DFT results

hexagonal Bi1 C2 Zn1 Zr4 (P-6m2) / DFT-PBEsol / near-Fermi-level density of states (DOS, window half-width ≈ 0.4 eV) 0.576 states/eV per atom
Gd5Sb3 (P63/mcm), neutral Sb interstitial, 32-atom cell / DFT-PBEsol / near-Fermi-level density of states (DOS, window half-width ≈ 0.4 eV) 1.914 states/eV per atom / electron spin polarization in an energy window around E_F -70.97 % / largest on-site spin moment 7.312 μ_B
Mg3TiCo4 (P4/mmm) / DFT-PBEsol / near-Fermi-level density of states (DOS, window half-width ≈ 0.4 eV) 1.155 states/eV per atom
tetragonal Ca2 Ga3 Ir4 Zn1 (P-4m2), neutral Ga on the Ir site (site 3 of 3), periodic cell with 30 atoms / DFT-HSE06 / near-Fermi-level density of states (DOS, window half-width ≈ 0.4 eV) 0.323 states/eV per atom
VMoS2TeSe (Pm) / r²SCAN+D3(BJ) / near-Fermi-level density of states (DOS, window half-width ≈ 0.4 eV) 0.222 states/eV per atom / electron spin polarization in an energy window around E_F -34.45 % / largest on-site spin moment 1.012 μ_B
Pt2Se3Te (Pm), Br substituting for Te, 1 in 4 / HSE06+D3(BJ) / near-Fermi-level density of states (DOS, window half-width ≈ 0.4 eV) 0.261 states/eV per atom
monoclinic P1 Pt6 Y2 (C2/m), S at the P position, x_S = 25% / HSEsol / near-Fermi-level density of states (DOS, window half-width ≈ 0.4 eV) 0.294 states/eV per atom
monoclinic C5 Hf2 Nb3 (C2/m), Ta at the Nb position (site 1 of 2), on 1 of 9 sublattice sites / DFT-PBEsol / near-Fermi-level density of states (DOS, window half-width ≈ 0.4 eV) 0.293 states/eV per atom